First-principles data

1. amorphous Ga-Zn-O with Ga:Zn = 2:1, Ga atom (bonded to 4 O; 3.79 Å from the defect) at an O vacancy (charge 0; the missing O was bonded to 2 Ga and 1 Zn; nearest metals Ga at 1.7 Å, Zn at 1.7 Å, Ga at 2.4 Å, Ga at 3.2 Å and Ga at 3.5 Å): r2SCAN (remark: such values missed their lab check; a learned potential made the glass) quadrupole coupling C_Q of ⁷¹Ga -11.0 MHz, field-gradient asymmetry η 0.19
2. amorphous In-Ga-Zn oxide (In:Ga:Zn = 1:4:1), Ga atom (bonded to 4 O; 3.49 Å from the defect) at an O vacancy holding one H (charge -1; as H on metal; the missing O was bonded to 1 In, 1 Ga and 1 Zn; nearest metals Ga at 1.7 Å, In at 2.0 Å, Zn at 2.2 Å, Ga at 3.2 Å and Ga at 3.7 Å): HSE06 on r2SCAN geometries (remark: such values missed their lab check; a learned potential made the glass; metals trap two of the electrons, and in HSE06 such forms are almost never as stable as charge +1) quadrupole coupling C_Q of ⁷¹Ga -15.2 MHz
3. amorphous In-Ga-O with In:Ga = 1:5, Ga atom (bonded to 5 O; to 4 O without the defect; 3.80 Å from the defect) at an O vacancy holding one H (charge +1; as H on metal; the missing O was bonded to 3 Ga; nearest metals Ga at 1.8 Å, Ga at 2.0 Å, Ga at 2.1 Å, Ga at 3.1 Å and Ga at 3.6 Å): HSE06 on r2SCAN geometries (remark: such values missed their lab check; a learned potential made the glass) quadrupole coupling C_Q of ⁷¹Ga -20.4 MHz
4. a-InGaZnO (In:Ga:Zn = 3:2:1), Ga atom (with a share of the trapped electrons; neighbours O at 1.86, 1.89 and 1.95 Å; nearest metal Zn at 2.71 Å; 1.67 Å from the defect) at an O vacancy (charge 0; the missing O was bonded to 2 In, 1 Ga and 1 Zn; nearest metals Zn at 1.5 Å, Ga at 1.7 Å, In at 2.2 Å, In at 2.7 Å and In at 3.2 Å): HSE06 on r2SCAN geometries (remark: such values missed their lab check; a learned potential made the glass; the sign means little, as η is near 1) quadrupole coupling C_Q of ⁷¹Ga 13.0 MHz, field-gradient asymmetry η 0.90
5. amorphous In-Ga-O with In:Ga = 2:1, Ga atom (bonded to 5 O at 1.84 to 2.09 Å), defect-free, melt-quenched sample 5: LAK on r2SCAN geometries (remark: such values missed their lab check; a learned potential made the glass) quadrupole coupling C_Q of ⁷¹Ga -23.8 MHz
6. glassy Ga2O3, Ga atom (bonded to 5 O; 3.78 Å from the defect) at an O vacancy (charge 0; the missing O was bonded to 3 Ga; nearest metals Ga at 1.5 Å, Ga at 1.6 Å, Ga at 2.1 Å, Ga at 3.2 Å and Ga at 3.4 Å): LAK on r2SCAN geometries (remark: such values missed their lab check; a learned potential made the glass; the sign means little, as η is near 1) quadrupole coupling C_Q of ⁷¹Ga -9.8 MHz
7. amorphous Ga-Zn oxide (Ga:Zn = 5:1), Ga atom (with a share of the trapped electrons; neighbours O at 1.83, 1.90 and 1.95 Å; nearest metal Ga at 2.43 Å; 3.82 Å from the defect) at interstitial H (charge -1; as a hydroxyl; nearest metals Ga at 2.4 Å, Ga at 2.5 Å, Ga at 2.8 Å, Ga at 3.0 Å and Ga at 3.2 Å): LAK on r2SCAN geometries (remark: such values missed their lab check; a learned potential made the glass; metals trap two of the electrons; includes a lasting rearrangement of the glass) quadrupole coupling C_Q of ⁷¹Ga -23.4 MHz, field-gradient asymmetry η 0.52
8. amorphous In-Ga-O with In:Ga = 1:2, Ga atom (bonded to 4 O; 2.87 Å from the defect) at an O vacancy (charge +2; the missing O was bonded to 2 Ga; nearest metals Ga at 2.2 Å, Ga at 2.7 Å, Ga at 2.9 Å, In at 3.4 Å and In at 3.5 Å): r2SCAN (remark: such values missed their lab check; a learned potential made the glass; the sign means little, as η is near 1) quadrupole coupling C_Q of ⁷¹Ga 34.7 MHz, field-gradient asymmetry η 0.94
9. a-InGaZnO (In:Ga:Zn = 2:3:1), Ga atom (bonded to 5 O; to 4 O without the defect; 3.49 Å from the defect) at interstitial H (charge +1; as a hydroxyl; nearest metals Zn at 2.3 Å, Zn at 2.4 Å, Ga at 2.4 Å, Ga at 2.5 Å and In at 3.0 Å): LAK on r2SCAN geometries (remark: such values missed their lab check; a learned potential made the glass) quadrupole coupling C_Q of ⁷¹Ga 15.0 MHz
10. amorphous Ga-Zn oxide (Ga:Zn = 1:2), Ga atom (bonded to 4 O at 1.81 to 1.88 Å) (the lower in coupling of 2 such), defect-free, quenched sample 6: r2SCAN with semicore states (remark: such values missed their lab check; a learned potential made the glass; the sign means little, as η is near 1) quadrupole coupling C_Q of ⁷¹Ga 13.6 MHz
11. a-InGaZnO (In:Ga:Zn = 1:3:6), Ga atom (bonded to 4 O at 1.79 to 1.89 Å), defect-free, melt-quenched sample 6: r2SCAN with semicore states (remark: such values missed their lab check; a learned potential made the glass) quadrupole coupling C_Q of ⁷¹Ga 18.5 MHz
12. amorphous In-Ga oxide (In:Ga = 1:1), Ga atom (bonded to 5 O; 3.27 Å from the defect) at an O vacancy (charge +2; the missing O was bonded to 3 In and 1 Ga; nearest metals In at 2.0 Å, In at 2.1 Å, Ga at 2.3 Å, In at 2.5 Å and Ga at 3.3 Å): r2SCAN (remark: such values missed their lab check; a learned potential made the glass) quadrupole coupling C_Q of ⁷¹Ga -12.4 MHz, field-gradient asymmetry η 0.80
13. amorphous Ga-Zn-O with Ga:Zn = 1:5, Ga atom (bonded to 4 O at 1.83 to 1.88 Å), defect-free, melt-quenched sample 3: LAK on r2SCAN geometries (remark: such values missed their lab check; a learned potential made the glass) quadrupole coupling C_Q of ⁷¹Ga 15.7 MHz
14. amorphous Ga-Zn-O with Ga:Zn = 1:1, Ga atom (with a share of the trapped electrons; neighbours O at 1.82 and 1.89 Å; nearest metal Ga at 2.43 Å; 1.2 Å from the defect) at an O vacancy (charge 0; the missing O was bonded to 2 Ga and 1 Zn; nearest metals Ga at 1.2 Å, Ga at 1.7 Å, Zn at 2.7 Å, Ga at 3.1 Å and Zn at 3.3 Å): r2SCAN (remark: such values missed their lab check; a learned potential made the glass) quadrupole coupling C_Q of ⁷¹Ga 54.1 MHz, field-gradient asymmetry η 0.70
15. a-InGaZnO (In:Ga:Zn = 1:1:2), Ga atom (bonded to 4 O; 3.02 Å from the defect) at interstitial H (charge -1; as H on metal; nearest metals Zn at 1.6 Å, Ga at 1.8 Å, Zn at 2.9 Å, Ga at 3.0 Å and Ga at 3.3 Å): LAK on r2SCAN geometries (remark: such values missed their lab check; a learned potential made the glass; usually not the lowest form at this charge; includes a lasting rearrangement of the glass) quadrupole coupling C_Q of ⁷¹Ga -11.9 MHz
16. amorphous InGaZnO4 (cooled at 270 K/ps), Ga atom (bonded to 4 O; to 5 O without the defect; 2.96 Å from the defect) at an O vacancy with one H 3.6 Å away (charge -1; as H on metal; the missing O was bonded to 2 In and 1 Ga; the metals nearest to the vacant site are Zn at 1.5 Å, In at 1.9 Å, Zn at 2.1 Å, Zn at 2.6 Å and Ga at 3.0 Å): LAK on r2SCAN geometries (remark: such values missed their lab check; a learned potential made the glass; metals trap two of the electrons, and in HSE06 such forms are almost never as stable as charge +1; includes a lasting rearrangement of the glass) quadrupole coupling C_Q of ⁷¹Ga 13.8 MHz
17. amorphous In-Ga oxide (In:Ga = 3:1), Ga atom (bonded to 6 O; 3.39 Å from the defect) at an O vacancy (charge +2; the missing O was bonded to 4 In; nearest metals In at 2.5 Å, In at 2.6 Å, In at 2.7 Å, In at 2.8 Å and Ga at 2.9 Å): r2SCAN (remark: such values missed their lab check; a learned potential made the glass) quadrupole coupling C_Q of ⁷¹Ga 12.1 MHz, field-gradient asymmetry η 0.43
18. a-InGaZnO (In:Ga:Zn = 1:2:1), Ga atom (bonded to 5 O; 3.97 Å from the defect) at an O vacancy (charge +2; the missing O was bonded to 2 In and 1 Ga; nearest metals Ga at 2.4 Å, In at 2.4 Å, In at 2.4 Å, Zn at 3.0 Å and In at 3.6 Å): HSE06 on r2SCAN geometries (remark: such values missed their lab check; a learned potential made the glass) quadrupole coupling C_Q of ⁷¹Ga -20.3 MHz